Simulation summary

rutile GeO2 (P42/mnm), Sn on Ge's site, neutral, 1e20 defects/cm³, averaged over directions; r2SCAN + T-matrix and Boltzmann transport (remark: this method missed its lab check); phonon thermal conductivity degradation (T = 300 K) 14 %; 300 K thermal resistivity rise due to defects 2.9 m K/kW